Computed values

| Crystal | Symmetry | Case | Functional | Result |
|---|---|---|---|---|
| CoCu$_{5}$Sn$_{6}$ | R-3 | - | rVV10 | density of states within about 0.4 eV of the Fermi level 0.459 states/eV per atom |
| KYSiSe$_{2}$S$_{2}$ | P2$_{1}$ | - | r2SCAN | hole mass (harmonic mean over directions) 1.621 m_e; energy of mixing from KYSiS4 and KYSiSe4 in the P21 structure 3.271 meV/atom |
| delta-Pd$_{2}$Al$_{3}$ | - | silver-on-palladium substitution (Ag$_{\mathrm{Pd}}$), 1 in 18 | r2SCAN | density of states within about 0.4 eV of the Fermi level 0.219 states/eV per atom |
| MgLaZnIn$_{2}$ | I-4m2 | neutral vacant magnesium site (Va$_{\mathrm{Mg}}$), 25-atom cell, from the pure elements | r2SCAN | formation energy 0.57 eV |
| Fe$_{3}$PtPdNi$_{3}$ | P4mm | neutral platinum on the palladium site (Pt$_{\mathrm{Pd}}$), 32-atom cell, from the pure elements | PBEsol | formation energy -0.52 eV |
| SnGeSi$_{2}$O$_{8}$ | P2 | bismuth-on-tin substitution (Bi$_{\mathrm{Sn}}$), 1 in 4 | r2SCAN+rVV10 | theoretical widest gap near the Fermi level 1.829 eV; theoretical gap between filled and empty levels 0.389 eV |
| MgHf$_{4}$Zn | P4/mmm | - | r2SCAN | volume 21.0 Å³ per atom |
| Ta | Im-3m | Hf substituting for Ta, 1 in 32 | SOGGA11 | density of states within about 0.4 eV of the Fermi level 1.338 states/eV per atom |
| ScSe5 | Cmcm | sheet, 2 layers | HSE06+D3(BJ) | theoretical band gap 0.00 eV |
| SrH2PbO2Br2 | Cm | - | sX-LDA | theoretical band gap 3.89 eV |
| CsRbMg2Bi2 | P4mm | neutral Rb-on-Cs antisite, 48-atom cell | r2SCAN | mean outward shift of the defect site's first shell of neighbours -0.016 Å; largest shift of a host atom 0.045 Å |
| Al2NP | Pmn21 | neutral H interstitial, 32-atom cell | DSH | theoretical gap between filled and empty levels 0.000 eV |